compound  case  method  remark  result
clean Co(0001)  surface Co atom (bonded to 9 Co, and to Cl of the adsorbate; 0.1 Å above the adsorbate-free surface's top heavy atom; one of 4 alike) beside intact adsorbed TaCl5, coverage = 1.19/nm2  r2SCAN+rVV10  -  smallest bonded Co–Co distance 2.42 Å; largest bond length d(Co–Co) 2.50 Å; Co–Cl bond length to the adsorbate 2.42 Å
metathesis reaction RuF5 + TiCl4 → RuClF4 + TiCl3F in the gas phase  -  ωB97X-D3(BJ)  -  molar reaction entropy ΔrS at T = 298 K and p = 1 bar 9.6 J/(mol K); ΔZPVE from reactants to products 0.1 kJ/mol
slab model of the monoclinic ZrO2 (111) surface (P21/c, free-standing, 6 cation layers)  clean surfaces, 2 Gd substituting for Zr and 1 O vacancy per 49 Å² cell, dopants in the central layers  one-shot HSE06 on r2SCAN+rVV10 orbitals and geometries  not checked against measurements; the k-mesh can miss a band edge; 4f levels left out  ionisation energy I measured to the upper of the slab's two vacuum levels 7.86 eV; IE (lower-E_vac face) 7.61 eV; electron affinity χ on the side with the higher vacuum level 2.70 eV; depth of the conduction band minimum below the lower of the two surface vacuum levels 2.45 eV; calculated bandgap (counting any surface states) 5.16 eV
beta-SiC  carbon-on-silicon antisite defect paired with a carbon-on-silicon antisite defect, 3C polytype, charge +1, spin 1/2, about Cs symmetry, nucleus: C with 1 C at 1.67 Å and 3 Si at 1.92 to 1.93 Å, 2.53 Å from the atom with the most spin  DD-PBE0 on HSE06 geometries  -  isotropic HFCC for ¹³C 44.8 MHz; anisotropic ¹³C HFC A_aniso (A∥ = A_iso + 2A_aniso) 5.64 MHz; net unpaired spin inside the atomic Voronoi polyhedron 0.053 electrons
dissociation of aqueous [Cr(C3H3O4)(H2O)4]²⁺ into [Cr(C3H2O4)(H2O)4]⁺ and H⁺  ligand, in any protonation state: malonate  ωB97M-V/C-PCM//B3LYP-D4 with no outer waters and a literature proton hydration energy  the same calculation in ωB97M-V/SMD missed its lab check  negative base-10 logarithm of the acid dissociation constant at 25 °C -10.4
h-BN  carbon-on-boron substitution paired with a hydrogen interstitial defect, q = +1, S = 1/2, nearly C_3v, lattice parameters fixed at experimental values  r2SCAN on HSE06 geometries  this charge is never the stable one  total spin population on the B atoms 0.01 electrons; total spin population on the C atoms 0.04 electrons; total spin population on the H atoms 0.16 electrons; total spin population on the N atoms 0.78 electrons
diffusion of the pair of substitutional Zr and a vacancy on Al sites along the Σ5 (310)[001] symmetric tilt grain boundary in CsCl-type IrAl  -  GGA-PBEsol  not checked against measurements  ΔEm ([001]) 3.30 eV
aqueous Si-N acid hydrolysis of Si(NH2)3-NH2 (SiN cluster model) with H3O⁺  etchant at 1 mol/L, no additional explicit waters, associative path  ωB97M-V/SMD//B3LYP-D4  this method missed its lab check; the change with temperature is unreliable; with so few waters the barrier may be far off; ωB97M-V's Si-N barriers are far below those from measured etch rates  effective activation Gibbs energy at 80 °C (maximum rise above the lowest preceding minimum, reactants included) 64.4 kJ/mol; log10 k (Eyring, per bond, k in s⁻¹, 80 °C, 1 M etchant) 3.3; effective activation Gibbs energy at 160 °C (maximum rise above the lowest preceding minimum, reactants included) 67.8 kJ/mol; log10 k (Eyring, per bond, k in s⁻¹, 160 °C, 1 M etchant) 4.8